Computed values

DFT (r2SCAN) gives the (11-23) surface of Ti4Fe3Co in R-3m a surface energy of 2.6 J/m2.
DFT (r2SCAN) predicts that Na4Cu6Mg2As4SeS12 in I-42m has a shear modulus of 12 GPa and a Young's modulus of 33 GPa.
the study of doping limits (r2SCAN, against HSE06's band edges) gives Cu2SnSeS2 in Cmc21, No. 36 a n-type doping limit below the conduction-band bottom of -0.18 eV and a p-type doping limit above the valence-band top of -0.45 eV.
hybrid DFT (HSE06) gives Zn3Ga2GeSe4S4 in P-4 a theoretical least direct gap of 2.22 eV and a theoretical band gap with spin-orbit coupling of 2.03 eV.
DFT (r2SCAN) predicts that cubic perovskite SrNbO3 in Pm-3m has a theoretical band gap of 0.0 eV.
r2SCAN+rVV10 gives Cu3PtAl4Te8 in P-4, No. 81 a volume of 27 Å³/atom.
hybrid DFT (HSE06) gives Ag2CuPS4 in I-42m, No. 121 a magnetic moment of 0.0 μB/atom.
the study of a defect in DD-RSH-CAM (with r2SCAN+rVV10's lattice and size correction) predicts that Br vacancy in Cd3Te2Br2 in P42/nmc has a defect's donor level by DD-RSH-CAM, below the conduction-band bottom of 0.52 eV, a defect's acceptor level by DD-RSH-CAM, above the valence-band top of 2.11 eV and a distance of the anion vacancy's deepest level from a band edge, by DD-RSH-CAM of 0.52 eV.
DFT (r2SCAN) gives TaIrAs (210) in Pnma, No. 62 a surface energy of 0.8 J/m2.
hybrid DFT (HSE06) predicts that Sr3P2O in R-3c, No. 167 has a theoretical least direct gap of 2.15 eV.
r2SCAN+rVV10 gives the (111) surface plane of (CO2)(TeF6) in Cmmm, No. 65 an ionization potential of 9.3 eV.
DFT (r2SCAN) gives BaMo4N6 in Pmm2, No. 25 a volume of 12 Å³/atom.
DFT (r2SCAN) gives the (110) surface of TaGaAl2 in I-4m2 a surface energy of 1.8 J/m2.
r2SCAN+U gives a neutral O vacancy in BeCo2Al6O12 in R-3m a change of the net moment by a vacancy of 0.00 μB.
HSEsol predicts that Cu2Si7O15 in P21, No. 4 has a theoretical least direct gap of 3.36 eV, a density of 3.07 g/cm³ and an energy above competing phases of 32 meV/atom.
r2SCAN+rVV10 gives the (20-1) surface of Ca4TeS3 in P21/m a surface energy of 0.5 J/m2.